DFT results

Q: What does r²SCAN give for selenium on the phosphorus site (Se_P) (next to 3 Ga and 1 In) in In2Ga2P3As (space group No. 160) (substituted fraction x = 1/12) (remark: doubtful)?
A: The substitution energy is 0.27 eV.

Q: What does PBE+D3(BJ) give for Nb substituting for V in MoVS3Se (space group P3m1) (1 in 4)?
A: The substitution energy is -0.31 eV.

Task: estimate the LDA result for gold on the cobalt site (Au_Co) in CoSi2 (space group No. 166) (biaxial ε∥ = -1% on (111), doping level 1/8) (remark: doubtful: it includes the strain energy of another functional's geometry).
Answer: substitution energy 2.25 eV

Task: estimate the r²SCAN+D3(BJ) result for Sb substituting for S (site 2 of 2) in In2SeS (space group Pm) (1 in 8).
Answer: substitution energy 2.20 eV

Task: estimate the MACE-MPA-0 (machine-learned potential) result for indium on the titanium site (In_Ti) in Mg2TiGeO6 (space group No. 146) (substituted fraction x = 1/4).
Answer: substitution energy 5.85 eV

Q: What does LDA give for a substitutional nitrogen dopant (N_Ge) in diamond-cubic Ge (space group No. 227) (substituted fraction x = 1/32) (remark: doubtful: it includes the strain energy of another functional's geometry)?
A: The substitution energy is 1.38 eV.

Task: estimate the WC result for S substituting for N (site 5 of 5) in Ta4W2CN5 (space group Pm) (1 in 10) (remark: doubtful: it includes the strain energy of another functional's geometry).
Answer: substitution energy 3.10 eV

Task: estimate the MACE-MPA-0+D3(BJ) (machine-learned potential) result for chlorine on the tellurium site (Cl_Te) (next to 3 Ga) in InGaTe2 (space group No. 187) (substituted fraction x = 1/16).
Answer: substitution energy -0.59 eV